{"formula": "Y/V co-substituted Pca2₁ HfO₂ (Y on 6.25% of cation sites, V on 6.25% of cation sites)", "case": "zero pressure, one Hf₂₈Y₂V₂O₆₄ SQS", "xc": "LDA", "remark": "not checked against measurements", "Hill bulk modulus [GPa]": 163, "Hill shear modulus [GPa]": 95}
{"formula": "La/V co-substituted Pca2₁ HfO₂ (La on 6.25% of cation sites, V on 6.25% of cation sites)", "case": "zero pressure, one Hf₂₈La₂V₂O₆₄ SQS", "xc": "r2SCAN", "remark": "not checked against measurements; uncertain, as one strain is very soft", "Hill bulk modulus [GPa]": 182, "Hill shear modulus [GPa]": 78}
{"formula": "Ca/W co-substituted Pca2₁ Hf₀.₅Zr₀.₅O₂ (Ca on 3.12% of cation sites, W on 3.12% of cation sites)", "case": "zero pressure, one Hf₁₅Zr₁₅CaWO₆₄ SQS", "xc": "HSE06", "remark": "not checked against measurements", "Hill bulk modulus [GPa]": 191, "Hill shear modulus [GPa]": 106}
{"formula": "Sr/Nb co-substituted Pca2₁ ZrO₂ (Sr on 6.25% of cation sites, Nb on 12.5% of cation sites)", "case": "zero pressure, one Zr₂₆Nb₄Sr₂O₆₄ SQS", "xc": "PBEsol", "remark": "not checked against measurements", "Hill bulk modulus [GPa]": 187, "Hill shear modulus [GPa]": 88}
{"formula": "polar orthorhombic (Pca21) Hf₀.₂₅Zr₀.₇₅O₂ with Sr on 6.25% of the cation sites and compensating vacancies on 3.12% of the O sites", "case": "zero pressure, one Zr₂₃Hf₇Sr₂O₆₂ SQS", "xc": "PBEsol", "remark": "not checked against measurements", "Hill bulk modulus [GPa]": 190, "Hill shear modulus [GPa]": 90}
{"formula": "Sr/Ta co-substituted Pca2₁ ZrO₂ (Sr on 6.25% of cation sites, Ta on 12.5% of cation sites)", "case": "zero pressure, one Zr₂₆Ta₄Sr₂O₆₄ SQS", "xc": "r2SCAN", "remark": "not checked against measurements", "Hill bulk modulus [GPa]": 177, "Hill shear modulus [GPa]": 89}
{"formula": "polar orthorhombic (Pca21) Hf₀.₅Zr₀.₅O₂ with La on 12.5% of the cation sites and F on 6.25% of the anion sites", "case": "zero pressure, one Hf₁₄Zr₁₄La₄O₆₀F₄ SQS", "xc": "PBEsol", "remark": "not checked against measurements", "Hill bulk modulus [GPa]": 193, "Hill shear modulus [GPa]": 88}
{"formula": "ZrO₂ (orthorhombic, Pca21, polar) with 1.56% of the anions replaced by S", "case": "Zr₃₂O₆₃S supercell, cell shape and volume relaxed to zero stress", "xc": "r2SCAN", "remark": "not checked against measurements", "Hill bulk modulus [GPa]": 199, "Hill shear modulus [GPa]": 103}
{"formula": "polar orthorhombic (Pca21) Hf₀.₅Zr₀.₅O₂ with Na on 6.25% of the cation sites and compensating vacancies on 4.69% of the O sites", "case": "zero pressure, one Hf₁₅Zr₁₅Na₂O₆₁ SQS", "xc": "HSE06", "remark": "not checked against measurements", "Hill bulk modulus [GPa]": 189, "Hill shear modulus [GPa]": 81}
{"formula": "HfO₂ (orthorhombic, Pca21, polar) with 1.56% of the anions replaced by S", "case": "Hf₃₂O₆₃S supercell, cell shape and volume relaxed to zero stress", "xc": "PBEsol", "remark": "not checked against measurements", "Hill bulk modulus [GPa]": 215, "Hill shear modulus [GPa]": 110}
{"formula": "polar orthorhombic (Pca21) HfO2 with Mg on 3.12% of the cation sites and Ta on 6.25% of the cation sites", "case": "stress-free, one quasi-random Hf29Ta2MgO64 cell", "xc": "r2SCAN+rVV10", "remark": "not checked against measurements", "Hill bulk modulus [GPa]": 222, "Hill shear modulus [GPa]": 118}
{"formula": "polar orthorhombic (Pca2_1) ZrO₂, Sr on 3.12% of cation sites, compensating O vacancies on 1.56% of O sites, uncompensated O vacancies on 1.56% of O sites", "case": "zero pressure, one Zr₃₁SrO₆₂ SQS", "xc": "r2SCAN+rVV10", "remark": "not checked against measurements", "Hill bulk modulus [GPa]": 199, "Hill shear modulus [GPa]": 99}